- GaN (P63mc), cleavage through a sheet of B on Ga sites in the (10-10) plane, wurtzite structure, 1.51 B per nm² or 1 per 4 primitive cells of the plane, neutral cell, cut between atomic planes 1.84 Å apart, with Ga and N outermost on both sides: DFT (r2SCAN) ideal work of separation (rigid, fully separated) 4.827 J/m^2
- copper (Fm-3m), (111) cleavage through a layer of substitutional Bi on Cu sites, 2.01 Bi per nm² or 1 per 9 primitive cells of the plane, neutral cell, cut between atomic planes 2.06 Å apart: DFT (r2SCAN) ideal work of separation (rigid, fully separated) 2.557 J/m^2
- ZrAl3 (I4/mmm), cleavage on the (110) plane, D023 structure, a cut that shares one atomic plane's atoms between the two sides, with Al outermost on both sides: DFT (r2SCAN) (remark: r2SCAN probably overstates the clean faces' magnetism; this cut was chosen for its relaxed work, and a flat one may break fewer bonds) rigid-body separation energy E_sep at a crack opening of 1.05 Å 2.042 J/m^2, rigid-body separation energy E_sep at a crack opening of 1.4 Å 2.649 J/m^2, rigid-body separation energy E_sep at a crack opening of 1.9 Å 3.165 J/m^2, rigid-body separation energy E_sep at a crack opening of 2.6 Å 3.487 J/m^2, rigid-body separation energy E_sep at a crack opening of 3.6 Å 3.715 J/m^2, ideal work of separation (rigid, fully separated) 3.815 J/m^2
- elemental rhodium (Fm-3m), (111) cleavage through a layer of substitutional Re on Rh sites, 4.0 Re per nm² or 1 per 4 primitive cells of the plane, neutral cell, cut between atomic planes 2.19 Å apart: DFT (r2SCAN) (remark: r2SCAN probably overstates the clean faces' magnetism) rigid-body separation energy E_sep at a crack opening of 0.25 Å 0.481 J/m^2, rigid-body separation energy E_sep at a crack opening of 0.45 Å 1.194 J/m^2, rigid-body separation energy E_sep at a crack opening of 0.65 Å 1.935 J/m^2, rigid-body separation energy E_sep at a crack opening of 0.9 Å 2.754 J/m^2, rigid-body separation energy E_sep at a crack opening of 1.4 Å 3.894 J/m^2, rigid-body separation energy E_sep at a crack opening of 2.2 Å 4.688 J/m^2
- titanium(III) nitride (Fm-3m), (100) cleavage through a layer of substitutional Pt on Ti sites, 2.79 Pt per nm² or 1 per 4 primitive cells of the plane, neutral cell, cut between atomic planes 2.12 Å apart, with Ti and N outermost on both sides: DFT (r2SCAN) rigid-body separation energy E_sep at a crack opening of 0.25 Å 0.392 J/m^2, rigid-body separation energy E_sep at a crack opening of 0.33 Å 0.587 J/m^2, rigid-body separation energy E_sep at a crack opening of 0.45 Å 0.875 J/m^2, rigid-body separation energy E_sep at a crack opening of 0.65 Å 1.293 J/m^2, rigid-body separation energy E_sep at a crack opening of 0.9 Å 1.698 J/m^2, rigid-body separation energy E_sep at a crack opening of 1.4 Å 2.216 J/m^2
- barium metatitanate (P4mm), cleavage along the (101) plane, tetragonal perovskite structure, cut between atomic planes 0.05 Å apart, with O outermost on both sides: DFT (r2SCAN) (remark: in r2SCAN the structure is unstable, or nearly so, even before it's strained) rigid-body separation energy E_sep at a crack opening of 0.15 Å 0.101 J/m^2, rigid-body separation energy E_sep at a crack opening of 0.3 Å 0.347 J/m^2, rigid-body separation energy E_sep at a crack opening of 0.45 Å 0.670 J/m^2, rigid-body separation energy E_sep at a crack opening of 0.6 Å 1.024 J/m^2, rigid-body separation energy E_sep at a crack opening of 0.8 Å 1.495 J/m^2, rigid-body separation energy E_sep at a crack opening of 1.05 Å 2.031 J/m^2
- hafnium(IV) carbide (Fm-3m), cleavage along the (110) plane, cut between atomic planes 1.64 Å apart, with Hf and C outermost on both sides: DFT (r2SCAN) rigid-body separation energy E_sep at a crack opening of 1.4 Å 5.585 J/m^2, rigid-body separation energy E_sep at a crack opening of 1.9 Å 6.837 J/m^2, rigid-body separation energy E_sep at a crack opening of 2.6 Å 7.750 J/m^2, rigid-body separation energy E_sep at a crack opening of 3.6 Å 8.230 J/m^2, ideal work of separation (rigid, fully separated) 8.416 J/m^2
- Pd2Al3 (P-3m1), cleavage on the (10-10) plane, D513 structure, cut between atomic planes 1.22 Å apart, with Al outermost on one side and Pd and Al on the other: DFT (r2SCAN) rigid-body separation energy E_sep at a crack opening of 0.15 Å 0.091 J/m^2, rigid-body separation energy E_sep at a crack opening of 0.3 Å 0.305 J/m^2, rigid-body separation energy E_sep at a crack opening of 0.45 Å 0.583 J/m^2, rigid-body separation energy E_sep at a crack opening of 0.6 Å 0.887 J/m^2, rigid-body separation energy E_sep at a crack opening of 0.8 Å 1.288 J/m^2, rigid-body separation energy E_sep at a crack opening of 1.05 Å 1.742 J/m^2
- TaN (P-6m2), cleavage through a sheet of S on N sites in the (10-10) plane, WC-type structure, 2.95 S per nm² or 1 per 4 primitive cells of the plane, neutral cell, cut between atomic planes 1.70 Å apart, with N outermost on one side and Ta on the other: DFT (r2SCAN) (remark: r2SCAN probably overstates the clean faces' magnetism) rigid-body separation energy E_sep at a crack opening of 2.2 Å 5.444 J/m^2, ideal work of separation (rigid, fully separated) 5.617 J/m^2
- AlN (P63mc), cleavage on the (10-11) plane, wurtzite structure, cut between atomic planes 0.39 Å apart, with Al outermost on both sides: DFT (r2SCAN) rigid-body separation energy E_sep at a crack opening of 1.4 Å 6.283 J/m^2, rigid-body separation energy E_sep at a crack opening of 1.9 Å 7.690 J/m^2, rigid-body separation energy E_sep at a crack opening of 2.6 Å 8.348 J/m^2, rigid-body separation energy E_sep at a crack opening of 3.6 Å 8.559 J/m^2
- MgAl2O4 (Fd-3m), cleavage on the (100) plane, spinel structure, cut between atomic planes 0.90 Å apart, with O outermost on one side and Mg on the other: DFT (r2SCAN) rigid-body separation energy E_sep at a crack opening of 1.4 Å 3.603 J/m^2, rigid-body separation energy E_sep at a crack opening of 1.9 Å 4.407 J/m^2, rigid-body separation energy E_sep at a crack opening of 2.6 Å 5.149 J/m^2, rigid-body separation energy E_sep at a crack opening of 3.6 Å 5.524 J/m^2
- ZrSi2 (Cmcm), cleavage on the (100) plane, C49 structure, axes c < a < b, a cut that shares one atomic plane's atoms between the two sides, with 1 Zr and 1 Si per cell outermost on one side and 1 Zr and 3 Si per cell on the other: DFT (r2SCAN) (remark: r2SCAN probably overstates the clean faces' magnetism; this cut was chosen for its relaxed work, and a flat one may break fewer bonds) rigid-body separation energy E_sep at a crack opening of 0.15 Å 0.106 J/m^2, rigid-body separation energy E_sep at a crack opening of 0.3 Å 0.361 J/m^2, rigid-body separation energy E_sep at a crack opening of 0.45 Å 0.703 J/m^2, rigid-body separation energy E_sep at a crack opening of 0.6 Å 1.081 J/m^2, rigid-body separation energy E_sep at a crack opening of 0.8 Å 1.584 J/m^2, rigid-body separation energy E_sep at a crack opening of 1.05 Å 2.152 J/m^2
- chromium disilicide (P6222), cleavage along the (0001) plane, C40 structure, cut between atomic planes 2.10 Å apart, with Cr and Si outermost on both sides: DFT (r2SCAN) rigid-body separation energy E_sep at a crack opening of 0.15 Å 0.190 J/m^2, rigid-body separation energy E_sep at a crack opening of 0.3 Å 0.628 J/m^2, rigid-body separation energy E_sep at a crack opening of 0.45 Å 1.173 J/m^2, rigid-body separation energy E_sep at a crack opening of 0.6 Å 1.731 J/m^2, rigid-body separation energy E_sep at a crack opening of 0.8 Å 2.393 J/m^2, rigid-body separation energy E_sep at a crack opening of 1.05 Å 3.009 J/m^2
- Mo (Im-3m), cleavage through a sheet of interstitial C in the (100) plane, 2.52 C per nm² or 1 per 4 primitive cells of the plane, neutral cell, cut between atomic planes 1.58 Å apart: DFT (r2SCAN) (remark: r2SCAN probably overstates the clean faces' magnetism) rigid-body separation energy E_sep at a crack opening of 0.25 Å 0.448 J/m^2, rigid-body separation energy E_sep at a crack opening of 0.45 Å 1.166 J/m^2, rigid-body separation energy E_sep at a crack opening of 0.58 Å 1.684 J/m^2, rigid-body separation energy E_sep at a crack opening of 0.65 Å 1.964 J/m^2, rigid-body separation energy E_sep at a crack opening of 0.9 Å 2.918 J/m^2, rigid-body separation energy E_sep at a crack opening of 1.4 Å 4.458 J/m^2
- zirconium disulphide (P-3m1), cleavage along the (10-10) plane, 1T polytype, cut between atomic planes 1.06 Å apart, with S outermost on both sides: r2SCAN+rVV10 rigid-body separation energy E_sep at a crack opening of 1.05 Å 1.227 J/m^2, rigid-body separation energy E_sep at a crack opening of 1.4 Å 1.529 J/m^2, rigid-body separation energy E_sep at a crack opening of 1.9 Å 1.785 J/m^2, rigid-body separation energy E_sep at a crack opening of 2.6 Å 1.959 J/m^2, rigid-body separation energy E_sep at a crack opening of 3.6 Å 2.062 J/m^2, ideal work of separation (rigid, fully separated) 2.146 J/m^2